{"compound": "Au5Cu4", "system": "film with its surfaces parallel to the (001) planes, slab thickness of about 7 Å", "method": "SOGGA", "theoretical Eg [eV]": 0.00}
{"compound": "AlInTe2", "space_group": "R3m", "method": "r²SCAN", "ΔHf [eV per atom]": -0.36}